Calculated properties

Within RPBE at r2SCAN's lattice, the O-B pair (O_i–B_Si) in 4H-carborundum (4H polytype, charge 0, C1 but nearly Cs symmetry) is found to have an O-B bond distance at the defect site of 1.391 angstrom.